First-principles data

AcFePH [P4/nmm] by r²SCAN → formation energy -0.86 eV atom⁻¹
CeNaP2O7 [Pnma] by r2SCAN+U → net magnetization 0.09 μ_B/atom
ZrTi2Sn [Cmcm] by r²SCAN → Zr 4d partial density of states at the Fermi level per eV per Zr atom 0.56, Ti 3d partial density of states at the Fermi level per eV per Ti atom 0.65, Sn 5s partial density of states at the Fermi level per eV per Sn atom 0.003, Sn 5p partial density of states at the Fermi level per eV per Sn atom 0.098
V10Ge7 (vanadium germanide) [P-31m] by r²SCAN → mean atoms-in-molecules (AIM) charge on V 0.85 e, mean atoms-in-molecules (AIM) charge on Ge -1.22 e
intermetallic Sc3Pd2Ga4 [C2/m] by r²SCAN → L* 76, color coordinate a* 1, b* 7, CIE 1976 a,b chroma 7
C8H22I6N2Pb [P21/c] by r2SCAN shifted to the HSE06 gap+SOC → long-wavelength refractive index 2.01, electronic dielectric constant 4.02, RI at 589 nm 2.19, long-wavelength Δn 0.108, birefringence at a wavelength of 589 nm 0.096, photon energy at which the direct absorption coefficient reaches 1 μm⁻¹ 2.06 eV
BaSn3S6 [P21/m] by r2SCAN+rVV10 → electron m* (∥ b) 0.38 mₑ, me* (8° from [001]) 0.89 mₑ, electron effective mass at 8° from the normal to the bc plane 2.1 mₑ
InZnON [Pmc21] by HSE → calculated band gap Eg 1.34 eV